r2SCAN+rVV10 run on (100)-oriented B4 Mg1 O7 surface (#40) finished: surface energy = 0.70 J/m2
r²SCAN run on (310)-oriented Ge1 S3 Tl2 surface (#36) (remark: perhaps lowered by a distortion) finished: surface energy = 0.08 J/m2
r²SCAN run on (130)-oriented Ga2 Pd3 Pt1 Sc2 surface (#26) finished: surface energy = 1.47 J/m2
r2SCAN+rVV10 run on (301)-oriented As1 Cu2 S4 Tl1 surface (#121) finished: surface energy = 0.19 J/m2
r2SCAN+rVV10 run on (001)-oriented Ca2 Pb1 Po3 Sn1 Te1 surface (#47) finished: surface energy = 0.38 J/m2
r²SCAN run on (401)-oriented As1 S15 Sm16 surface (#47) finished: surface energy = 0.69 J/m2
r²SCAN run on (105)-oriented Co3 Ni1 Pt5 surface (#107) finished: surface energy = 1.99 J/m2
PBEsol run on (211)-oriented Ca1 Ni1 Pd2 surface (#123) (remark: perhaps lowered by a distortion) finished: surface energy = 1.07 J/m2
r²SCAN run on (112)-oriented Ni9 Si2 Ti1 surface (#123), no spin finished: surface energy = 2.40 J/m2
r²SCAN run on (312)-oriented ordered In0.2Al0.8N surface (#82) finished: surface energy = 2.27 J/m2
r2SCAN+rVV10 run on (101)-oriented As2 Au1 P1 surface (#122) finished: surface energy = 0.46 J/m2
r²SCAN run on (010)-oriented Cr1 Fe5 N2 Ti6 surface (#74) finished: surface energy = 2.60 J/m2
PBEsol run on (11-22)-oriented hexagonal Mn5Ge3 surface finished: surface energy = 1.69 J/m2
r²SCAN run on (210)-oriented Ba1 I8 Rb6 surface (#225) finished: surface energy = 0.17 J/m2
r²SCAN run on (10-10)-oriented Al4 Be15 O21 surface (#157) finished: surface energy = 1.53 J/m2
r²SCAN run on (151)-oriented As2 Ba1 Ga1 Li1 O5 Sc2 Sr2 surface (#67) finished: surface energy = 0.86 J/m2
r²SCAN run on LiCd2InTe4 (I-4), (103) surface finished: surface energy = 0.37 J/m2
r²SCAN run on (100)-oriented gamma-Si3N4 surface (#227) finished: surface energy = 2.70 J/m2 [measured: Si3N4 (phase not stated): mean surface energy = 1.8 J/m² (clean powder)]
r²SCAN run on (100)-oriented Pd2 Si2 Ti1 V1 surface (#11) finished: surface energy = 2.04 J/m2
r²SCAN run on (321)-oriented Cu1 Nb6 Ni1 surface (#200) finished: surface energy = 2.44 J/m2
r²SCAN run on (100)-oriented As2 Ba1 Hg2 O8 surface (#2) finished: surface energy = 0.46 J/m2
r²SCAN run on Y2Fe3Ru (R-3m), (10-17) surface finished: surface energy = 1.70 J/m2
r2SCAN+rVV10 run on (11-20)-oriented Ba5 Sb3 surface (#193) finished: surface energy = 0.63 J/m2
r²SCAN run on (0001)-oriented H1 Ni3 Sc1 surface (#194), no spin finished: surface energy = 1.66 J/m2
r²SCAN run on (101)-oriented γ-NaFeO2 surface (remark: may be polar) finished: surface energy = 1.04 J/m2
r²SCAN run on (001)-oriented B1 Co2 Si1 surface (#4) finished: surface energy = 2.11 J/m2
r2SCAN+rVV10 run on (11-1)-oriented LiOH·H2O surface (#12) finished: surface energy = 0.41 J/m2
r²SCAN run on (100)-oriented Mn16 Nb7 Sn8 Ta1 surface (#216) finished: surface energy = 1.35 J/m2
r²SCAN run on MnGe (P213), (210) surface finished: surface energy = 1.04 J/m2
PBEsol run on (015)-oriented Mn1 N3 Th2 surface (#71) finished: surface energy = 1.72 J/m2
r²SCAN run on (011)-oriented As1 Ga2 Ni3 surface (#62), no spin finished: surface energy = 1.42 J/m2
r²SCAN run on (001)-oriented As1 Cu1 Ga2 Se2 surface (#119) (remark: may be polar) finished: surface energy = 1.14 J/m2